At the r2SCAN + spin-orbit coupling level, cuprite Cu2O shows a valence-band split-off energy of 0.13 eV, a valence-band spin splitting of 0.00 meV, a coefficient α of the SOC-induced valence-band spin splitting of 0.00 eV Å, a conduction-band spin splitting of 0.00 meV and a spin-splitting coefficient α for conduction electrons of 0.00 eV Å. At the r2SCAN + spin-orbit coupling level, Ca2LaAgF8 (space group I4/mmm) shows a valence-band split-off energy of 0.18 eV, a valence-band spin splitting of 0.00 meV, a coefficient α of the SOC-induced valence-band spin splitting of 0.00 eV Å, a conduction-band spin splitting of 0.00 meV and a spin-splitting coefficient α for conduction electrons of 0.00 eV Å. According to r2SCAN + spin-orbit coupling, RaCd2P2 (space group P-3m1) has a valence-band split-off energy of 0.11 eV, a valence-band spin splitting of 0.00 meV, a coefficient α of the SOC-induced valence-band spin splitting of 0.00 eV Å, a conduction-band spin splitting of 0.00 meV and a spin-splitting coefficient α for conduction electrons of 0.00 eV Å. According to r2SCAN + spin-orbit coupling, Cu2ZnSiTe2Se2 (space group C2) has a valence-band split-off energy of 0.32 eV, a valence-band spin splitting of 6 meV, a coefficient α of the SOC-induced valence-band spin splitting of 0.36 eV Å, a conduction-band spin splitting of 6 meV and a spin-splitting coefficient α for conduction electrons of 0.40 eV Å. At the r2SCAN + spin-orbit coupling level, Cd4Te3Se (space group P-43m) shows a valence-band split-off energy of 0.74 eV, a valence-band spin splitting of 0.00 meV and a conduction-band spin splitting of 0.00 meV. According to r2SCAN + spin-orbit coupling, Cd2ZnSe3 (space group Imm2) has a valence-band split-off energy of 0.36 eV, a valence-band spin splitting of 0.00 meV and a conduction-band spin splitting of 0.00 meV. According to r2SCAN + spin-orbit coupling, sulvanite-type Cu3TaS4 has a valence-band split-off energy of 0.054 eV, a valence-band spin splitting of 0.00 meV, a conduction-band spin splitting of 11 meV and a spin-splitting coefficient α for conduction electrons of 0.21 eV Å. According to r2SCAN + spin-orbit coupling, AgGa5Se8 (space group C2) has a valence-band split-off energy of 0.21 eV, a valence-band spin splitting of 0.00 meV, a coefficient α of the SOC-induced valence-band spin splitting of 0.08 eV Å, a conduction-band spin splitting of 0.00 meV and a spin-splitting coefficient α for conduction electrons of 0.10 eV Å.